## Rb3Sc3CrSe8 (R-3m)
r2SCAN + SOC results
orbital moments (spins along c, Cr): -0.014 μB
orbital moments (spins along a, Cr): 0.003 μB

## GaPt6Mn (P4/mmm, no. 123)
r2SCAN + SOC results
orbital moments (spins along c, Mn): 0.025 μB
orbital moments (spins along [110], Mn): 0.030 μB